First-principles data

We ran HSE06 hybrid DFT on Ag_i in Al7BN8 [Cm] (atomically ordered alloy) (remark: this charge state isn't settled) and found that its nearest-neighbour Ag–N distance, charge state +4 is 2.15 Å, its nearest-neighbour Ag–B distance, charge state +1 is 1.98 Å, its nearest-neighbour Ag–B distance, charge state 0 is 2.02 Å and its nearest-neighbour Ag–B distance, charge state -1 is 1.99 Å.